First-principles data

Hf2FeCo4Ni2 in C2; r²SCAN; mean interatomic distance between cobalt and its 8 nearest neighbouring atoms: 2.499 Å; mean interatomic distance between nickel and its 8 nearest neighbouring atoms: 2.554 Å
CoNiAgSb4 in C2/m; GGA-PBEsol; mean interatomic distance between cobalt and its 8 nearest neighbouring atoms: 2.663 Å; mean interatomic distance between nickel and its 8 nearest neighbouring atoms: 2.683 Å
Al₆NiCu₂Co₃ in Pm, no. 6; r²SCAN; mean interatomic distance between cobalt and its 8 nearest neighbouring atoms: 2.470 Å; mean interatomic distance between copper and its 8 nearest neighbouring atoms: 2.515 Å
Ni₂CoAl₁₂ in C2/m, no. 12; GGA-PBEsol; mean interatomic distance between cobalt and its 8 nearest neighbouring atoms: 2.480 Å; mean interatomic distance between nickel and its 8 nearest neighbouring atoms: 2.476 Å
Al₆NiRh₃Co₂ in Immm, no. 71; GGA-PBEsol; mean interatomic distance between cobalt and its 8 nearest neighbouring atoms: 2.517 Å
Al₇Co₅Pt₂ in P2/m, no. 10; r²SCAN; mean interatomic distance between cobalt and its 8 nearest neighbouring atoms: 2.480 Å
La2Co3Ir3Rh4 in Imm2; GGA-PBEsol; mean interatomic distance between cobalt and its 8 nearest neighbouring atoms: 2.562 Å
Co₂Fe₂Mn in P1̄, no. 2; GGA-PBEsol; mean interatomic distance between cobalt and its 8 nearest neighbouring atoms: 2.423 Å